Calculated properties

Calculations on a (111) film of Ag (about 12 Å thick, with Al for the outermost Ag) with r2SCAN yield an electronic density of states near the Fermi level (within about 0.2 eV) of 0.307 states/eV per atom.
With PBEsol, we obtain for the (11-20) face of CoCu in No. 187 (8.6 Å slab) an electronic density of states near the Fermi level (within about 0.2 eV) of 1.097 states/eV per atom and a maximum site-projected spin moment of 1.854 Bohr magnetons.
With PBEsol, we obtain for the (010) surface of FePdNi in Imm2 (5.3 Å film) an electronic density of states near the Fermi level (within about 0.2 eV) of 1.229 states/eV per atom, a spin polarization P close to the Fermi level of -67.90 % and a maximum site-projected spin moment of 3.050 Bohr magnetons.
With r2SCAN, we obtain for LiCoAs in P4/nmm an electronic density of states near the Fermi level (within about 0.2 eV) of 0.663 states/eV per atom.
Calculations on the (110) surface of Cu in Fm-3m (13.9 Å film) with PBEsol yield an electronic density of states near the Fermi level (within about 0.2 eV) of 0.291 states/eV per atom.
With PBEsol, we obtain for monoclinic CuF2 in P21/c an electronic density of states near the Fermi level (within about 0.2 eV) of 0.853 states/eV per atom.
With r2SCAN, we obtain for AgPd2AuSn2 in No. 164 an electronic density of states near the Fermi level (within about 0.2 eV) of 0.251 states/eV per atom.
Calculations on the (10-10) face of hexagonal close-packed lutecium (18.2 Å slab) with PBE yield an electronic density of states near the Fermi level (within about 0.2 eV) of 1.725 states/eV per atom.
With PBEsol, we obtain for W3Re in No. 71 an electronic density of states near the Fermi level (within about 0.2 eV) of 0.642 states/eV per atom and a Fermi-surface average of v_F of 6.230 10⁵ m/s.
Calculations on a (10-10) film of AuCuSn2 (about 8 Å thick, with In for the outermost Sn) with PBE+D3 yield an electronic density of states near the Fermi level (within about 0.2 eV) of 0.363 states/eV per atom.
With PBEsol, we obtain for the (010) surface of Ta3WMo2 in Amm2 (8.0 Å film) an electronic density of states near the Fermi level (within about 0.2 eV) of 1.030 states/eV per atom.
Calculations on a nanosheet of GeGa2Te4 in No. 160 (2-layer stack) with r2SCAN yield an electronic density of states near the Fermi level (within about 0.2 eV) of 0.220 states/eV per atom.
With PBEsol, we obtain for the (100) face of Al3Sn in No. 139 (4.3 Å slab) an electronic density of states near the Fermi level (within about 0.2 eV) of 0.431 states/eV per atom.
Calculations on the (10-10) face of Si2CGe in No. 186 (11.8 Å slab) with PBEsol yield an electronic density of states near the Fermi level (within about 0.2 eV) of 0.265 states/eV per atom.
With PBEsol, we obtain for the (001) surface of LaNiBN in P4/nmm (22.4 Å film) an electronic density of states near the Fermi level (within about 0.2 eV) of 0.454 states/eV per atom.
With PW91, we obtain for a slab model of the (001) surface of CuAuSn (t ≈ 13 Å, outermost Sn atoms replaced with In) an electronic density of states near the Fermi level (within about 0.2 eV) of 0.453 states/eV per atom.
In the lab, FeCl2 (hexagonal, R-3m) shows an ordered moment of 4.4 μB (for Fe, neutron diffraction). Calculations on CdI2-type iron dichloride with rev-vdW-DF2 yield an electronic density of states near the Fermi level (within about 0.2 eV) of 0.806 states/eV per atom, a Fermi-surface average of v_F of 1.482 10⁵ m/s, a spin polarization P close to the Fermi level of -100 % and a maximum site-projected spin moment of 3.498 Bohr magnetons.
With r2SCAN, we obtain for the (110) surface of L10 NiFe in P4/mmm (3.5 Å film) an electronic density of states near the Fermi level (within about 0.2 eV) of 0.878 states/eV per atom, a spin polarization P close to the Fermi level of -74.31 % and a maximum site-projected spin moment of 3.113 Bohr magnetons.
With LDA, we obtain for the (110) face of TiNbGa2 in No. 47 (11.4 Å slab) an electronic density of states near the Fermi level (within about 0.2 eV) of 0.898 states/eV per atom.
With r2SCAN+rVV10, we obtain for TiSnSe4 in No. 12 an electronic density of states near the Fermi level (within about 0.2 eV) of 0.279 states/eV per atom.
Calculations on the (11-20) face of hexagonal close-packed titanium (4.4 Å slab) with PBEsol yield an electronic density of states near the Fermi level (within about 0.2 eV) of 1.873 states/eV per atom.
With PBEsol, we obtain for the (10-10) face of NiAs-type PtSn in No. 194 (3.6 Å slab) an electronic density of states near the Fermi level (within about 0.2 eV) of 0.514 states/eV per atom.
Calculations on a nanosheet of B2CTe in No. 160 (1L) with LDA yield an electronic density of states near the Fermi level (within about 0.2 eV) of 0.370 states/eV per atom.
With vdW-DF, we obtain for the (111) face of diruthenium phosphide in No. 225 (9.5 Å slab) an electronic density of states near the Fermi level (within about 0.2 eV) of 1.366 states/eV per atom.
Calculations on the (11-20) face of NiHgAl4 in No. 166 (8.3 Å slab) with LDA yield an electronic density of states near the Fermi level (within about 0.2 eV) of 0.427 states/eV per atom.
With rSCAN, we obtain for the (100) face of HfTiSi2 in No. 31 (7.4 Å slab) an electronic density of states near the Fermi level (within about 0.2 eV) of 0.531 states/eV per atom.
With PBEsol, we obtain for the (11-20) face of NiCo2Si6 in No. 164 (3.8 Å slab) an electronic density of states near the Fermi level (within about 0.2 eV) of 0.521 states/eV per atom.
With PBEsol, we obtain for the (110) surface of HfTiN2 in P4/mmm (6.6 Å film) an electronic density of states near the Fermi level (within about 0.2 eV) of 0.422 states/eV per atom.
With PBEsol, we obtain for the (10-10) surface of L11 CoPt in R-3m (5.4 Å film) an electronic density of states near the Fermi level (within about 0.2 eV) of 1.245 states/eV per atom, a spin polarization P close to the Fermi level of -64.74 % and a maximum site-projected spin moment of 1.971 Bohr magnetons.
With r2SCAN, we obtain for the (100) face of LaNiGa2 in No. 65 (6.4 Å slab) an electronic density of states near the Fermi level (within about 0.2 eV) of 0.809 states/eV per atom.
With optB88-vdW, we obtain for the (001) face of B1 columbium carbide (11.1 Å slab) an electronic density of states near the Fermi level (within about 0.2 eV) of 0.369 states/eV per atom.
With LDA, we obtain for TaN in P-6m2 an electronic density of states near the Fermi level (within about 0.2 eV) of 0.040 states/eV per atom.